DFT-HSE06 predicts that a near-interface O vacancy in a-Al₂O₃/β-Ga₂O₃(2̄01) (3.1 Å into the β-Ga2O3 from interface 2, at a site bonded to 3 Ga) (remark: one site in one model; a metastable level; this method missed its lab check) has an ε(+2/+1) − E_VBM(β-Ga₂O₃) of 3.60 eV, a transition level below conduction band of β-Ga2O3 (+2/+1) of 0.59 eV, an Et − Ev (+2/+1), a-Al₂O₃ of 2.90 eV, a trap depth below the conduction band of amorphous Al₂O₃, +2/+1 transition of 2.54 eV, an ε(+1/0) − E_VBM(β-Ga₂O₃) of 3.10 eV and a transition level below conduction band of β-Ga2O3 (+1/0) of 1.09 eV.